Computed values

[r2SCAN+rVV10, for its lowest face] Sr2Cu2In (Immm): E_surf = 0.76 J/m², work function Φ = 2.33 eV
[r2SCAN, for its lowest face] Eu3HgO (Pm-3m): E_surf = 0.60 J/m², work function Φ = 2.65 eV